Computed values

WC gives ordered Ag<sub>2</sub>Si<sub>0.5</sub>Ge<sub>0.5</sub>Te<sub>3</sub> (Cm, No. 8) (remark: doubtful: it includes the strain energy of another functional's geometry) a mixing energy relative to Ag<sub>2</sub>GeTe<sub>3</sub> and Ag<sub>2</sub>SiTe<sub>3</sub> in the Imm2 structure of -1.370 meV per atom.